DFT (PBE) gives orthorhombic CdRb$_2$ICl$_3$ (Immm) (remark: doubtful: the cell and its end members may not have kept one structure) an energy of mixing from Rb2CdCl4 and Rb2CdI4 in the I4/mmm structure of 52.62 meV/atom.

PET-MAD-S 1.6 (machine-learned potential) gives Rb2CdI2Cl2 (I4/mmm) (remark: doubtful: the cell and its end members may not have kept one structure) an energy of mixing from Rb2CdCl4 and Rb2CdI4 in the I4/mmm structure of -45.25 meV/atom.